Computed values

Q: What does B3LYP-D4/C-PCM with 12 explicit outer waters give for H3P2O7⁻ dissolved in water (singlet, protonated at phosphoryl O ×3; ligand, in any protonation state: pyrophosphate) (remark: a species often fell apart among outer waters)?
A: The average number of solute–outer water hydrogen bonds with the solute as donor is 3 and the average hydrogen-bond number ⟨N_HB⟩ (donor: outer waters, acceptor: solute) is 8.3.

Task: estimate the ωB97M-V//ωB97X-D3(BJ) result for the bimolecular gas-phase exchange Ga(CH3)3 + SiH(CH3)3 → GaH(CH3)2 + Si(CH3)4 (remark: not checked against measurements).
Answer: Δ‡H at 298 K (singlet PES, referenced to separated reactants) 114.6 kJ mol⁻¹